Calculated properties

Au8Zn2Mg in C2/m / PET-MAD-S 1.6 (machine-learned potential) / mean atomic volume: 17.0 Å³/atom